Simulation summary

Formula, Space group, Theory, Enthalpy of formation [eV atom⁻¹]
Sr3SiS, Pm-3m, BEEF-vdW, -0.79